Computed values

* Zr5Bi3P [P63/mcm]: r2SCAN plasma energy 2.58 eV, v_F,rms 2.68 ×10⁵ m/s, ρλ 22.2 ×10⁻¹⁶ Ω m², minimum plasma energy ħω_p 2.15 eV, largest principal value of ω_p 3.27 eV, best-axis ρλ 14.2 ×10⁻¹⁶ Ω m²
* Cd2(OH)3Cl [Pnma]: r2SCAN C11 57.2 GPa, C12 19.5 GPa, C13 27.2 GPa, C22 55.8 GPa, C23 33.6 GPa, C33 53.0 GPa
* TaNb14Rh [P4/mmm]: r2SCAN plasma energy 6.53 eV, v_F,rms 5.32 ×10⁵ m/s, ρλ 6.63 ×10⁻¹⁶ Ω m², minimum plasma energy ħω_p 6.53 eV, largest principal value of ω_p 6.55 eV, best-axis ρλ 6.58 ×10⁻¹⁶ Ω m²
* PdAgAu [I4mm]: r2SCAN C_abs/V of a small sphere in water (400–700 nm) 22 μm²/μm³, C_abs/V of a small sphere in water (700–1350 nm) 5.7 μm²/μm³